DFT results

r2SCAN meta-GGA predicts that MgBeSn2P4 (I-4) has a ρ_calc of 3.67 g/cc, a signed distance to the hull of all other phases (positive above) of 30 meV per atom and a cohesive energy (E_coh) of 3.52 eV/atom.

r2SCAN+rVV10 predicts that monoclinic Al4Gd4O11 (Pm) has a ρ_calc of 7.42 g/cc, a signed distance to the hull of all other phases (positive above) of 75 meV per atom and a cohesive energy (E_coh) of 6.82 eV/atom.

r2SCAN meta-GGA gives Mg7Pd2Ga2 (C2/m) a ρ_calc of 4.31 g/cc, a signed distance to the hull of all other phases (positive above) of 4 meV per atom, a cohesive energy (E_coh) of 2.74 eV/atom and a density of states at the Fermi level of 0.29 per eV per atom.

r2SCAN+rVV10 predicts that monoclinic In6Se7 (P21/m) has a ρ_calc of 6.16 g/cc, a signed distance to the hull of all other phases (positive above) of 16 meV per atom and a cohesive energy (E_coh) of 3.32 eV/atom.

r2SCAN meta-GGA predicts that monoclinic HfCuRbTe3 (P21/m) has a ρ_calc of 6.13 g/cc, a signed distance to the hull of all other phases (positive above) of -12 meV per atom and a cohesive energy (E_coh) of 3.89 eV/atom.

r2SCAN meta-GGA predicts that tetragonal SnAu3 (I4/mmm) has a ρ_calc of 15.48 g/cc, a signed distance to the hull of all other phases (positive above) of 76 meV per atom, a cohesive energy (E_coh) of 3.34 eV/atom and a density of states at the Fermi level of 0.25 per eV per atom.

r2SCAN meta-GGA gives orthorhombic GaHo2Se (Cmcm) a ρ_calc of 8.57 g/cc, a signed distance to the hull of all other phases (positive above) of -11 meV per atom and a density of states at the Fermi level of 0.36 per eV per atom.

r2SCAN meta-GGA gives hexagonal AuBaSb (P63/mmc) a ρ_calc of 8.06 g/cc, a signed distance to the hull of all other phases (positive above) of -127 meV per atom, a cohesive energy (E_coh) of 3.75 eV/atom and a density of states at the Fermi level of 0.03 per eV per atom.

r2SCAN meta-GGA predicts that tetragonal BeZnSe2 (I-42d) has a ρ_calc of 4.87 g/cc, a signed distance to the hull of all other phases (positive above) of 10 meV per atom and a cohesive energy (E_coh) of 3.47 eV/atom.

r2SCAN+rVV10 predicts that AgCd2AlSe2S2 (Cm) has a ρ_calc of 4.93 g/cc, a signed distance to the hull of all other phases (positive above) of 100 meV per atom and a cohesive energy (E_coh) of 3.35 eV/atom.

r2SCAN+rVV10 predicts that orthorhombic ordered Mg0.5Cd0.25Zn0.25S (Pmn21) has a ρ_calc of 3.31 g/cc, a signed distance to the hull of all other phases (positive above) of 31 meV per atom and a cohesive energy (E_coh) of 3.62 eV/atom.

rev-vdW-DF2 predicts that BiSe2 (C2/m) has a ρ_calc of 7.31 g/cc and a signed distance to the hull of all other phases (positive above) of 25 meV per atom.

r2SCAN meta-GGA gives tetragonal GaCo4Fe2Si (P4/mmm) a ρ_calc of 8.30 g/cc, a signed distance to the hull of all other phases (positive above) of -7 meV per atom, a cohesive energy (E_coh) of 4.81 eV/atom and a density of states at the Fermi level of 0.17 per eV per atom.

r2SCAN+rVV10 gives GaAlSb2 (R3m) a ρ_calc of 4.90 g/cc, a signed distance to the hull of all other phases (positive above) of 3 meV per atom and a cohesive energy (E_coh) of 3.31 eV/atom.

r2SCAN meta-GGA predicts that orthorhombic NpCdO4 (Cmmm) has a ρ_calc of 8.15 g/cc, a signed distance to the hull of all other phases (positive above) of -50 meV per atom and a cohesive energy (E_coh) of 5.28 eV/atom.

r2SCAN meta-GGA gives orthorhombic AlCo2Nd2 (Immm) a ρ_calc of 7.02 g/cc, a signed distance to the hull of all other phases (positive above) of 76 meV per atom and a density of states at the Fermi level of 0.55 per eV per atom.